First-principles data

Ga3Rh4Hf (space group #123) by optB88-vdW => DOS within ~0.4 eV of EF 0.373 states/eV per atom
MnCa2Ge2 (space group #12), neutral H interstitial, 30-atom cell by DFT-r2SCAN => DOS within ~0.4 eV of EF 0.276 states/eV per atom, total spin magnetic moment of the cell 0.016 Bohr magnetons, largest atomic spin magnetic moment 3.989 Bohr magnetons